Simulation summary

crystal, symmetry, theory, result
NaTl2PuI6, R3, r2SCAN+U, magnitude of the Pu spin magnetic moment with spin-orbit coupling 4.76 μ_B; net spin moment with SOC 4.86 μB per formula unit
HfMnPd14, P4/mmm, r²SCAN, magnitude of the Mn spin magnetic moment with spin-orbit coupling 4.21 μ_B; net spin moment with SOC 5.63 μB per formula unit
CuCrTeO6, P42nm, r²SCAN, magnitude of the Cu spin magnetic moment with spin-orbit coupling 0.94 μ_B; magnitude of the Cr spin magnetic moment with spin-orbit coupling 2.14 μ_B; net spin moment with SOC 1.00 μB per formula unit
Ni2Pd9Pt, P4/mmm, r²SCAN, magnitude of the Ni spin magnetic moment with spin-orbit coupling 1.12 μ_B; magnitude of the Pt spin magnetic moment with spin-orbit coupling 0.33 μ_B; net spin moment with SOC 5.40 μB per formula unit
Co3Pt12Zn, P4/mmm, r²SCAN, magnitude of the Co spin magnetic moment with spin-orbit coupling 2.28 μ_B; net spin moment with SOC 8.73 μB per formula unit
RaCo2(PO4)2·H2O, C2, r2SCAN+U, magnitude of the Co spin magnetic moment with spin-orbit coupling 2.59 μ_B
WFeIr6, P4/mmm, r²SCAN, magnitude of the Fe spin magnetic moment with spin-orbit coupling 3.40 μ_B
CePI, C2/m, r2SCAN+rVV10, magnitude of the Ce spin magnetic moment with spin-orbit coupling 0.98 μ_B